H<sub>2</sub>O adsorbed on CH<sub>2</sub>CHCH<sub>2</sub>-precovered Ir(111) with 2.9 CH<sub>2</sub>CHCH<sub>2</sub> per nm², simulation cell of 1.03 nm² in the surface plane | rev-vdW-DF2 | net atoms-in-molecules (AIM) charge of the adsorbate -0.05 e | Δφ on adsorption 0.47 eV | largest harmonic frequency of the adsorbed species 3597 cm⁻¹